crystal & system & theory & remark & result \\
\hline
elementary step HCOOH* → COOH* + H* on C$_{2}$H$_{5}$-covered Ru(10-15) with 5.9 preadsorbed C$_{2}$H$_{5}$ per nm² & supercell area of 1.35 nm² & harmonic transition-state theory on r2SCAN+rVV10//rev-vdW-DF2 & the same calculation in rev-vdW-DF2 missed its lab check on clean surfaces' barriers; the layer rearranges into a higher form than its reference, and a lower one may exist; the layer has a lower arrangement that the search missed; the search may have missed a lower arrangement of the layer & log10 of the forward rate constant in s⁻¹ (200 °C) 6.8; log10 of the forward rate constant in s⁻¹ (300 °C) 7.8; log10 of the forward rate constant in s⁻¹ (400 °C) 8.5 \\
CH$_{3}$* → CH$_{2}$* + H* on Ir(100) & - & harmonic transition-state theory on r2SCAN+rVV10//rev-vdW-DF2 & the same calculation in rev-vdW-DF2 missed its lab check on barriers & log10 of the forward rate constant in s⁻¹ (200 °C) 12.3; log10 of the forward rate constant in s⁻¹ (300 °C) 12.4; log10 of the forward rate constant in s⁻¹ (400 °C) 12.5; log10 of the backward rate constant in s⁻¹ (300 °C, per site at unit coverages) 7.9 \\
elementary step HCOOH* → HCOO* + H* on CO-covered Mo(110) with 10.7 preadsorbed CO per nm² & supercell area of 1.12 nm² & harmonic transition-state theory on optB88-vdW//rev-vdW-DF2 & the same calculation in rev-vdW-DF2 missed its lab check on clean surfaces' barriers & log10 of the forward rate constant in s⁻¹ (200 °C) 6.4; log10 of the forward rate constant in s⁻¹ (300 °C) 7.6; log10 of the forward rate constant in s⁻¹ (400 °C) 8.5; log10 of the backward rate constant in s⁻¹ (300 °C, per site at unit coverages) -0.9 \\
the reaction CH3OH* → CH3* + OH* on Rh(111) precovered with 1.9 (EtCp) per nm² & 1.57 nm² cell & harmonic transition-state theory on r2SCAN+rVV10//rev-vdW-DF2 & the same calculation in rev-vdW-DF2 missed its lab check on clean surfaces' barriers; the slab's lower magnetic state isn't used & log10 of the forward rate constant in s⁻¹ (200 °C) -9.6; log10 of the forward rate constant in s⁻¹ (300 °C) -5.8; log10 of the forward rate constant in s⁻¹ (400 °C) -3.1; log10 of the backward rate constant in s⁻¹ (300 °C, per site at unit coverages) -8.4; log10 of the reaction probability per collision from the gas (300 °C, if the layer doesn't block it) -15.6 \\